According to DFT (r2SCAN), (001) cleavage through a layer of substitutional Se on Si sites in MoSi2 (I4/mmm) (C11b structure, 2.44 Se per nm² or 1 per 4 primitive cells of the plane, charge-neutral cell, cleaved between atomic planes 1.33 Å apart, Si-terminated on both sides) has a rigid-body separation energy E_sep at a crack opening of 0.25 Å of 0.345 J/m2, a rigid-body separation energy E_sep at a crack opening of 0.45 Å of 0.884 J/m2, a rigid-body separation energy E_sep at a crack opening of 0.54 Å of 1.150 J/m2, a rigid-body separation energy E_sep at a crack opening of 0.65 Å of 1.474 J/m2, a rigid-body separation energy E_sep at a crack opening of 0.9 Å of 2.140 J/m2 and a rigid-body separation energy E_sep at a crack opening of 1.4 Å of 3.066 J/m2.
According to DFT (r2SCAN), (111) cleavage through a layer of substitutional In on Cu sites in Cu (Fm-3m) (In areal density 6.03 nm⁻², i.e. 1 per 3 in-plane primitive cells, uncharged cell, interlayer spacing 2.06 Å at the cut) has an unrelaxed cleavage energy at full separation of 2.249 J/m2.
According to DFT (r2SCAN), cleavage on the (10-11) plane of LiNbO3 (R3c) (LiNbO3-type structure, a corrugated cut whose sides interlock by 0.60 Å, with O outermost on both sides) (remark: may depend on the slab's thickness; this cut was chosen for its relaxed work, and a flat one may break fewer bonds) has an unrelaxed cleavage energy at full separation of 4.660 J/m2.
At the DFT (r2SCAN) level, (100) cleavage through a layer of substitutional Sc on Mo sites in Mo (Im-3m) (Sc areal density 2.52 nm⁻², i.e. 1 per 4 in-plane primitive cells, uncharged cell, interlayer spacing 1.58 Å at the cut) (remark: r2SCAN probably overstates the clean faces' magnetism) shows a rigid-body separation energy E_sep at a crack opening of 0.25 Å of 0.436 J/m2, a rigid-body separation energy E_sep at a crack opening of 0.45 Å of 1.118 J/m2, a rigid-body separation energy E_sep at a crack opening of 0.65 Å of 1.899 J/m2, a rigid-body separation energy E_sep at a crack opening of 0.9 Å of 2.851 J/m2, a rigid-body separation energy E_sep at a crack opening of 1.4 Å of 4.364 J/m2 and a rigid-body separation energy E_sep at a crack opening of 2.2 Å of 5.768 J/m2.
At the DFT (r2SCAN) level, (111) cleavage through a layer of substitutional Cr on Co sites in CoSi2 (Fm-3m) (fluorite prototype, 2.05 Cr/nm² or 1 per 4 primitive cells in the plane, uncharged cell, cleavage between planes with d = 1.53 Å, Si outermost on both fracture surfaces) shows a rigid-body separation energy E_sep at a crack opening of 0.25 Å of 0.396 J/m2, a rigid-body separation energy E_sep at a crack opening of 0.45 Å of 0.972 J/m2, a rigid-body separation energy E_sep at a crack opening of 0.65 Å of 1.540 J/m2, a rigid-body separation energy E_sep at a crack opening of 0.9 Å of 2.135 J/m2, a rigid-body separation energy E_sep at a crack opening of 1.4 Å of 2.857 J/m2 and a rigid-body separation energy E_sep at a crack opening of 2.2 Å of 3.177 J/m2.